Calculations on Na5 Rb1 S6 (space group Amm2) (-1.5% biaxial strain in the (010) plane) with PBEsol yield a hole mass (harmonic mean over directions) of 1.354 m_e.
Calculations on Al1 Br2 Cl2 Cu1 (space group Cm) (-1% uniaxial strain along [010]) with PBE+D3(BJ) (remark: doubtful) yield a hole mass (harmonic mean over directions) of 2.705 m_e.
With PBE, we obtain for Al1 As3 Ga3 P1 (space group Cm) a hole mass (harmonic mean over directions) of 0.133 m_e.
With LAK, we obtain for PbZnSe2 (space group P3m1) (at 2 GPa) a hole mass (harmonic mean over directions) of 0.491 m_e.
With PBEsol, we obtain for Al5 In3 Sb8 (space group P3m1) (remark: doubtful: the gap is so narrow that the bands may be inverted) a hole mass (harmonic mean over directions) of 0.126 m_e.
With PBEsol, we obtain for a sheet of SrBrI a hole mass (harmonic mean over directions) of 0.866 m_e and a mean in-plane Young's modulus of the sheet of 14.92 N/m.
Calculations on Cd1 In1 O4 Sc1 (space group R3m) (-3% biaxial strain in the (11-20) plane, other dimensions held) with PBEsol (remark: doubtful) yield a hole mass (harmonic mean over directions) of 1.540 m_e.
Calculations on Ca1 Cd1 O2 (space group P-4m2) with PBE (remark: doubtful) yield a hole mass (harmonic mean over directions) of 2.194 m_e.
With rev-vdW-DF2, we obtain for Ge3 N8 Si3 (space group Pm) (-0.5% uniaxial strain along [001]) a hole mass (harmonic mean over directions) of 1.245 m_e.
Calculations on O2 Si1 (space group P6₂22) (at 10 GPa) with PBE+D3(BJ) (remark: doubtful) yield a hole mass (harmonic mean over directions) of 2.286 m_e.
With PBE+D3, we obtain for B1 P1 (space group F-43m) (on the lattice of BAs) a hole mass (harmonic mean over directions) of 0.280 m_e.
Calculations on Hf1 O6 Pb2 Ti1 (space group Pmm2) with PBE (remark: doubtful) yield a hole mass (harmonic mean over directions) of 0.565 m_e.
With PBEsol, we obtain for Ba2 La1 O6 Ta1 (space group C2/m) (+2% biaxial strain in the (001) plane, other dimensions held) a hole mass (harmonic mean over directions) of 1.874 m_e, an energy relative to the unstrained cell of 10.20 meV/atom and a mean in-plane stress, positive in tension of 5.181 GPa.
Calculations on Al3 As2 O12 P1 (space group C2) (+1.6% uniaxial strain along [001]) with GLLB-SC (remark: doubtful) yield a hole mass (harmonic mean over directions) of 8.688 m_e.
Calculations on Nb1 O5 Ta1 (space group P2/m) (+1.5% biaxial strain in the (001) plane) with PBE yield a hole mass (harmonic mean over directions) of 2.034 m_e.
With PBE, we obtain for Ge1 N8 Si3 Sn2 (space group Pm) (remark: doubtful) a hole mass (harmonic mean over directions) of 1.946 m_e.
With PBEsol, we obtain for As4 Mg1 Si2 Zn1 (space group I-4) (-2.4% uniaxial strain along [110]) a hole mass (harmonic mean over directions) of 0.219 m_e, an energy relative to the unstrained cell of 3.691 meV/atom and a uniaxial stress, positive in tension of -2.195 GPa.
Calculations on HfSSe (space group C2/m) with PBE+D3(BJ) yield a hole mass (harmonic mean over directions) of 0.281 m_e.
With PBEsol, we obtain for Al1 Ga2 N4 Sc1 (space group P-42m) a hole mass (harmonic mean over directions) of 1.605 m_e.
With PBE, we obtain for Al3 Ga2 P5 (space group I-4m2) (at 6 GPa) a hole mass (harmonic mean over directions) of 0.311 m_e.
Calculations on Al1 Bi3 O6 (space group R3) with optB86b-vdW (remark: doubtful) yield a hole mass (harmonic mean over directions) of 1.822 m_e.
Calculations on Ga3 In3 O12 W1 (space group R3) with PBE yield a hole mass (harmonic mean over directions) of 4.394 m_e.
Calculations on Al5 As2 Sb3 (space group R3m) with PBE yield a hole mass (harmonic mean over directions) of 0.199 m_e.
With PBE, we obtain for Na1 O1 (space group P-62m) a hole mass (harmonic mean over directions) of 2.718 m_e.